We ran r²SCAN on a neutral Sc vacancy (VSc) in SrScPt2In in I-4m2 (supercell of 25 atoms) and found that its average displacement of first-nearest-neighbor atoms away from the defect site is 0.015 Å and its largest atomic shift in the host crystal is 0.239 Å. When a neutral Ti-on-Bi antisite in Ti4CuBi2 in C2/c (28-atom cell) is calculated with r²SCAN, the average displacement of first-nearest-neighbor atoms away from the defect site is -0.128 Å and the largest atomic shift in the host crystal is 0.462 Å. We ran r²SCAN on neutral Al on the Rh site (AlRh) in RhCo3Al4 in P4/mmm (supercell of 32 atoms) (remark: doubtful: the result may have an error that comes from the set-up or the analysis) and found that its average displacement of first-nearest-neighbor atoms away from the defect site is 0.039 Å. When a neutral P vacancy (site 3 of 4) in CrSi4P4 in P1 (36-atom cell) is calculated with GGA-PBEsol, the average displacement of first-nearest-neighbor atoms away from the defect site is -0.284 Å and the largest atomic shift in the host crystal is 0.823 Å. We ran r²SCAN on a neutral Ga vacancy (VGa) (site 3 of 3) in InGaPAs in Pm (supercell of 24 atoms) and found that its average displacement of first-nearest-neighbor atoms away from the defect site is -0.101 Å and its largest atomic shift in the host crystal is 0.302 Å. We ran r²SCAN on a neutral O vacancy (site 4 of 5) in Pb2Ti4O9F2 in C2/m (34-atom cell) and found that its average displacement of first-nearest-neighbor atoms away from the defect site is 0.025 Å and its largest atomic shift in the host crystal is 0.196 Å. When a neutral Fe vacancy (VFe) in Cr2FePt9 in P4/mmm (supercell of 48 atoms) is calculated with r²SCAN, the average displacement of first-nearest-neighbor atoms away from the defect site is -0.014 Å and the largest atomic shift in the host crystal is 0.030 Å. When a neutral N vacancy (VN) (next to 1 Cr and 5 Ti) in Ti2CrCN2 in I4mm (supercell of 30 atoms) is calculated with r²SCAN (remark: not the ground state), the average displacement of first-nearest-neighbor atoms away from the defect site is 0.091 Å and the largest atomic shift in the host crystal is 0.115 Å.